Formula & Space group & Method & Result \\
\hline
NbTaMgBa$_{3}$O$_{9}$ & P3m1, trigonal & r²SCAN & ρ$_{calc}$ 6.89 g cm⁻³; ΔE vs. competing phases 0 meV atom⁻¹; atomisation energy per atom 6.45 eV per atom \\
AgOF & Immm, orthorhombic & r2SCAN+rVV10 & incompressibility 52 GPa \\